Simulation summary

Task: estimate the PET-OMAD-S (machine-learned potential) result for monoclinic ordered Mg0.5Zn0.5SiN2 (Pc).
Answer: energy of mixing from MgSiN2 and ZnSiN2 in the Pna21 structure -3.918 meV/atom